the reaction Ru(EtCp)(dmpd)* → Ru(EtCp)* + dmpd* on Ru(0001) precovered with 0.6 (EtCp) per nm², 1.59 nm² cell, dmpd: 2,4-dimethylpentadienyl / r²SCAN+rVV10//rev-vdW-DF2 (remark: the same calculation in rev-vdW-DF2 missed its lab check on clean surfaces' barriers; only an estimate, as no saddle converged; the clean surface's value is doubtful) / change in apparent activation energy relative to the clean surface, both measured from the gas phase 0.35 eV